Calculations on Al8Fe4Yb (I4/mmm, No. 139) with DFT (r2SCAN) yield a plasma frequency of 3.65 eV, a rms Fermi velocity of 3.82 ×10⁵ m/s, a resistivity times mean free path of 16.3 ×10⁻¹⁶ Ω m², a lowest plasma frequency of 2.91 eV, a highest plasma frequency of 3.97 eV and a resistivity times mean free path along best axis of 13.9 ×10⁻¹⁶ Ω m². Calculations on LiSrVF6 (P312) with r2SCAN+U shifted to the HSE06 gap yield an onset of direct absorption at 1 per μm of 7.36 eV, a theoretical onset above band gap of 3.66 eV, an onset of direct absorption at 10 per μm of 7.68 eV, a direct absorption at 589 nm of 0.00 per μm and an efficiency of an ideal solar cell 0.5 μm thick by direct absorption of 0.0 %.